Compound	Symmetry	Functional	Formation energy per atom [eV atom⁻¹]
Sc3Al2InN6	Cm	r2SCAN	-1.45